Crystal	Symmetry	Method	Plasma frequency [eV]	Rms Fermi velocity [×10⁵ m/s]	Resistivity times mean free path [×10⁻¹⁶ Ω m²]	Lowest plasma frequency [eV]	Highest plasma frequency [eV]	Resistivity times mean free path along best axis [×10⁻¹⁶ Ω m²]
BaNiSb2	Fmm2, #42	r2SCAN+rVV10	3.23	4.46	23.0	1.01	4.08	15.5
Pd8SiBi2	C2/m, #12	r2SCAN meta-GGA	4.27	5.73	16.1	3.28	5.20	11.3